Computed values

Compound  Space group  System  Theory  Remark  Result
protolysis reaction SnCl$_4$(g) + CH$_3$CH(CH$_3$)OH(g) → Sn(CH$_3$CH(CH$_3$)O)Cl$_3$(g) + HCl(g)  -  -  PW6B95-D3(BJ)//ωB97X-D3(BJ)  the same calculation in ωB97M-V missed its lab check on activation energies; the saddle lies below the separated products  enthalpy barrier at 298 K with respect to the free reactants on the singlet potential energy surface 41.1 kJ/mol
CaF$_2$  No. 225  yttrium-fluorine pair ($\mathrm{Y_{Ca}}$–$\mathrm{F_{i}}$), minimum-energy configuration at every charge state  hybrid DFT (HSE06)  the supercell may bias an open shell's anisotropy; not checked against measurements  formation energy change ΔE$_{form}$ at the VBM for defect charge +1 and a -1.5% hydrostatic change in cell volume 54 meV; formation energy change ΔE$_{form}$ at the VBM for defect charge +1 and a +1.5% hydrostatic change in cell volume -51 meV; ΔE$_f$ at -2% biaxial strain in the (001) plane, lowest-energy defect orientation, q = +1, E$_F$ = E$_{VBM}$ 155 meV; ΔE$_f$ at +2% biaxial strain in the (001) plane, lowest-energy defect orientation, q = +1, E$_F$ = E$_{VBM}$ 2 meV; ΔE$_{form}$ (-1% strain, uniaxial stress ∥ [110], q = +1, E$_F$ at VBM, most stable orientation) 5 meV; ΔE$_{form}$ (+1% strain, uniaxial stress ∥ [110], q = +1, E$_F$ at VBM, most stable orientation) -12 meV
ferroelectric orthorhombic HfO$_2$  -  aluminum-hydrogen pair ($\mathrm{Al_{Hf}}$–$\mathrm{H_{i}}$), C1 geometry, q = 0  RPBE at r²SCAN's lattice  -  hydrogen–oxygen bond distance in the defect center 0.989 Å; H···A distance (A = nearest acceptor faced by the defect H, here O) 1.769 Å
reduced-density amorphous InGaZnO$_4$ (ρ = 5.53 g cm⁻³)  -  O atom (bonded to 1 In, 1 Ga and 1 Zn; 2.50 Å from the defect) at an O vacancy with one H 2.7 Å away (charge -1; as H on metal; the missing O was bonded to 2 In and 1 Zn; the metals nearest to the vacant site are Zn at 1.7 Å, In at 1.7 Å, In at 2.3 Å, Zn at 3.2 Å and In at 3.3 Å)  DFT (r2SCAN)  such values missed their lab check; a learned potential made the glass; metals trap two of the electrons, and in HSE06 such forms are almost never as stable as charge +1  ¹⁷O quadrupolar coupling constant C_Q 5.54 MHz; EFG asymmetry parameter η 0.39
Si(100)-(2×1), with one Cl on each dimer atom  -  Al atom (in AlCl2; bonded to 2 Cl, and to Cl of the surface) of reacted AlMeCl2 (split into AlCl3 (with Cl from the slab, with no bond to the surface) and CH3 (on Si)), coverage 0.85 per nm²  PBEsol ΔSCF on r²SCAN+rVV10 geometries  its lab check passed, but had no case like this; its calibration, in a metal, may not carry over; other products may be lower  Al 2p3/2 binding energy (referenced to the vacuum level of the adsorbate-free surface, calibrated to one measured line) 80.79 eV
Th diffusion along the coincidence interface of Ir(111) with two sheets of graphene  -  matched at 13:16 surface cells, rotated by 13.9°, graphene strained by -0.5% and -0.5%  r²SCAN+rVV10  the same calculation in r2SCAN missed its lab check; an idealized interface  Q along [-101] (formation + migration) 3.51 eV; Q along [1-21] (formation + migration) 3.51 eV; activation energy in the easiest direction minus the bulk value 0.26 eV; ΔQ + E$_{seg}$ for the direction of lowest activation energy, with ΔQ = Q$_{gb}$ − Q$_{bulk}$ -4.76 eV
acid dissociation [Mg(C$_6$H$_6$O$_7$)(H$_2$O)$_3$] ⇌ [Mg(C$_6$H$_5$O$_7$)(H$_2$O)$_3$]⁻ + H⁺ in water  -  ligand, in any protonation state: citrate  ωB97M-V/C-PCM//B3LYP-D4 with no outer waters and a literature proton hydration energy  the same calculation in ωB97M-V/SMD missed its lab check  acid dissociation constant (pKa) at 25 °C 5.1
near-interface Si vacancy, SiO$_2$ on relaxed (001) Si$_{0.25}$Ge$_{0.75}$  -  1.0 Å into the Si0.25Ge0.75 from interface 1, at a site bonded to 1 Ge + 1 O + 2 Si  hybrid DFT (HSE06)  one site in one model  total spin magnetic moment (q = -2) 0.00 Bohr magnetons; closest O···Si approach across the vacancy at charge state -2 1.66 Å